First-principles data

* Ni2 Zr1 [Cmcm, orthorhombic]: r²SCAN interband ε2 (3 eV) 14, interband ε2 (5 eV) 9.0